First-principles data

Formula & Space group & System & Theory & Remark & Calculated band gap [eV] \\
\hline
ruthenium copper oxide (Ru$_{2}$CuO$_{6}$) & P4$_{2}$/mnm, tetragonal & (100) face, 9.0 Å film & HSE06 & doubtful & 0.21 \\
MnZnF4 & P21/c & (010) surface, 9.6 Å film & HSE06 & not the ground state & 4.01 \\
La-Ir compound La$_{2}$Ir & P$\bar{3}$m1, trigonal & - & HSE06 & - & 0.00 \\
Cu$_{2}$La$_{2}$O$_{3}$S & R$\bar{3}$m, rhombohedral & - & GW (G₀W₀@r2SCAN) & - & 2.94 \\
LiCaAs & - & (001) film, about 8 Å thick, with Sr for the outermost Ca & HISS & - & 0.92 \\
lanthanum copper selenide (La$_{6}$CuSe$_{5}$) & C2/m, monoclinic & - & HSE06 & - & 0.00 \\
Co-Ni-Zn compound Co$_{2}$Ni$_{8}$Zn & C2/m, monoclinic & (100) face, 18.2 Å film & N12 & - & 0.00 \\
RbK5As2 & P3m1 & - & HSEsol & - & 0.58 \\